Simulation summary

- BaZnGa2Al (space group I-4m2), neutral Al-on-Zn antisite, 25-atom cell, from the pure elements: PBEsol defect formation energy -0.2 eV
- Sr2H3B5O11 (space group C2), V_H× center (2-fold site), supercell size: 42 atoms, reference: pure elements: HSE06 defect formation energy 2.9 eV